DFT results

According to r²SCAN on HSE06 geometries, the (Y(Ge) + P(Ge)) complex in α-quartz GeO₂ (charge +1, spin 1/2, about C1 symmetry, nucleus: P with 4 O at 1.49 to 1.56 Å, part of the defect, 3.65 Å from the atom with the most spin) (remark: a lower, rearranged state exists; the isotropic part lacks core polarization) has an isotropic ³¹P hyperfine coupling a of -0.77 MHz and an axial ³¹P hyperfine coupling b (A∥ = a + 2b) of 0.57 MHz.

According to DD-PBE0 on HSE06 geometries, the (P(N) + Fe(Ga)) complex in GaN (charge 0, spin 5/2, about C3v symmetry, nucleus: P with 3 Ga at 2.22 Å and 1 Fe at 2.25 Å, part of the defect, 2.25 Å from the atom with the most spin) (remark: the isotropic part lacks core polarization) has an isotropic ³¹P hyperfine coupling a of 63.5 MHz and an axial ³¹P hyperfine coupling b (A∥ = a + 2b) of 11.3 MHz.

At the r²SCAN on HSE06 geometries level, the (V(In) + Se(P)) complex in InP (charge -1, spin 1/2, about Cs symmetry, nucleus: P with 4 In at 2.56 to 2.57 Å, 4.05 Å from the atom with the most spin) (remark: the isotropic part lacks core polarization) shows an isotropic ³¹P hyperfine coupling a of 35.5 MHz and an axial ³¹P hyperfine coupling b (A∥ = a + 2b) of 15.0 MHz.

At the PBEsol on HSE06 geometries level, the (Hᵢ + V(Ga)) complex in GaP (charge 0, spin 1, about C3v symmetry, nucleus: P with 3 Ga at 2.34 to 2.36 Å, with the most spin, mean of 3 alike) (remark: the isotropic part lacks core polarization; in a test radical the isotropic part was over 25% off the all-electron value) shows an isotropic ³¹P hyperfine coupling a of 158 MHz and an axial ³¹P hyperfine coupling b (A∥ = a + 2b) of 55.1 MHz.